Simulation summary

CH2N on the Ni/Si-terminated NiSi(010) surface (b < a < c setting) by rev-vdW-DF2 => d_min(C–Si), adsorbate C to surface Si 1.94 Å, d_min(N–Si), adsorbate N to surface Si 1.70 Å, d_min(N–Ni), adsorbate N to surface Ni 1.92 Å, C–H bond distance in the adsorbate 1.10 Å, C–N bond distance in the adsorbate 1.43 Å
Pt(MeCp)Me3 adsorbed on bare CoSi2(111), ending in a Si-Co-Si trilayer, molecular adsorption, coverage 0.91 nm⁻² by r²SCAN+rVV10 => d_min(C_ads-Si_surf) 2.20 Å, largest-magnitude change in Pt-C bond length on adsorption (signed) 0.122 Å, largest Δr(C–C) upon adsorption 0.049 Å, largest-magnitude change in C-H bond length on adsorption (signed) 0.010 Å
CH3CCH on the silicon-terminated (021) surface of C49-phase TiSi2 (lattice parameters a < c < b) by rev-vdW-DF2 => d_min(C–Si), adsorbate C to surface Si 1.87 Å, d_min(C–Ti), adsorbate C to surface Ti 2.47 Å, C–H bond distance in the adsorbate 1.10 Å, maximum C-C bond length within the adsorbate 1.51 Å
adsorbed CH2CO on the Si-terminated (011) surface of MnP-type RhSi (axis convention b < a < c) by rev-vdW-DF2 => d_min(C–Si), adsorbate C to surface Si 2.05 Å, d_min(C–Rh), adsorbate C to surface Rh 2.02 Å, d_min(O–Si), adsorbate O to surface Si 1.79 Å, C–H bond distance in the adsorbate 1.10 Å, intramolecular C–C bond length of the adsorbed species 1.45 Å, C–O bond distance in the adsorbate 1.32 Å